With r²SCAN+D3(BJ), we obtain for monoclinic C10H8N2 [P21/c] a conduction-band effective mass of 4.40 m₀. With SCAN, we obtain for cubic AlP [F-43m] (fixed AlAs cell) a conduction-band effective mass of 0.34 m₀. Calculations on monoclinic Na2GaI3 [C2/m] (C2/m-ordered) with DFT (r2SCAN) yield a conduction-band effective mass of 0.50 m₀. Calculations on monoclinic C6Cl4S4 [P21/c] with rVV10 yield a conduction-band effective mass of 1.51 m₀. With AM05, we obtain for tetragonal Rb4WO5 [I4] a conduction-band effective mass of 0.58 m₀. With DFT (PBEsol), we obtain for orthorhombic CsLuCdS3 [Cmcm] (remark: doubtful) a conduction-band effective mass of 0.55 m₀. Calculations on trigonal Hf2Sn3S6Se4 [P3m1] with DFT (LDA) yield a conduction-band effective mass of 0.50 m₀. Calculations on C10H6O6 [C2/c] (at 3 GPa) with r²SCAN+rVV10 yield a conduction-band effective mass of 2.27 m₀. Calculations on triclinic Sn2S3Se [P-1] with DFT (LDA) (remark: doubtful) yield a conduction-band effective mass of 0.36 m₀. With DFT (LDA), we obtain for trigonal MgCd2HgS4 [P3m1] a conduction-band effective mass of 0.11 m₀. Calculations on rhombohedral ZnGa2GeO6 [R3] with WC yield a conduction-band effective mass of 0.22 m₀. With mTASK, we obtain for Mg2Pb3S3Se2 [R-3m] a conduction-band effective mass of 0.35 m₀. Calculations on orthorhombic CI3F [Pnma] (at a pressure of 4.5 GPa) with r²SCAN+D3(BJ) (remark: doubtful) yield a conduction-band effective mass of 1.24 m₀. With hybrid DFT (HSE06), we obtain for monoclinic RbKCuP [P21/m] a conduction-band effective mass of 0.43 m₀. Calculations on monoclinic Ag2CdS2 [P21/c] with DFT (r2SCAN) yield a conduction-band effective mass of 0.11 m₀. With DFT (PBEsol), we obtain for chalcopyrite CuGaS2 ([100] axis strained uniaxially by +1.5%) a conduction-band effective mass of 0.13 m₀. As measured, unstrained CuGaS2 (I-42d) has an electron mass of 0.13 m_e (phase-shift-difference). Calculations on triclinic C14H8Fe2N6O4S4 [P-1] with rVV10 (remark: doubtful) yield a conduction-band effective mass of 8.71 m₀. With DFT (PBEsol), we obtain for monoclinic Ti4PdPtNi2Si4 [Pm] (fixed Hf4PdPtNi2Si4 cell) a conduction-band effective mass of 1.34 m₀. Calculations on tetragonal Nb2Co2GaBi [I-42d] with DFT (r2SCAN) (remark: doubtful) yield a conduction-band effective mass of 1.27 m₀. With DFT (PBEsol), we obtain for tetragonal Li3BiO4 [I-42m] a conduction-band effective mass of 0.46 m₀. Calculations on rhombohedral Zn3Al2S5Se [R3] with TASK yield a conduction-band effective mass of 0.28 m₀. Calculations on rhombohedral InAlO3 [R3c] (-1.5% biaxial strain in (0001), no Poisson relaxation) with SCAN yield a conduction-band effective mass of 0.33 m₀. With MS2, we obtain for Mg2Zn2SSe2Te [Amm2] a conduction-band effective mass of 0.20 m₀. Calculations on triclinic Rb2TeSeS4 [P1] ([001] axis strained uniaxially by +2.4%) with mTASK (remark: doubtful) yield a conduction-band effective mass of 0.93 m₀. Calculations on hexagonal BTe3O3F15 [P63/m] (+1.5% isotropic strain within the (0001) plane) with rVV10 yield a conduction-band effective mass of 1.20 m₀. With DFT (PBEsol), we obtain for elpasolite Cs2NaYBr6 [Fm-3m] (+1.6% biaxial strain in (001), no Poisson relaxation) a conduction-band effective mass of 1.29 m₀. Calculations on hexagonal BaGe3O4 [P-62c] (+2.4% isotropic strain within the (10-10) plane) with DFT (PBEsol) yield a conduction-band effective mass of 0.49 m₀. Calculations on tetragonal HgI [I4/mmm] (at a pressure of 2 GPa) with rev-vdW-DF2 yield a conduction-band effective mass of 0.15 m₀. Calculations on monoclinic Li4Sr4As3P [Pm] (at a pressure of 2 GPa) with DFT (r2SCAN) yield a conduction-band effective mass of 0.50 m₀. With SG4, we obtain for C6H7NSe3 [P21/m] a conduction-band effective mass of 1.93 m₀. Calculations on monoclinic CsZn2I5 [C2] with HSE12+SOC yield a conduction-band effective mass of 0.36 m₀. With BLYP, we obtain for GaSiO3 [P-31m] (+1.5% shear strain between [1-100] and [0001]) a conduction-band effective mass of 0.35 m₀.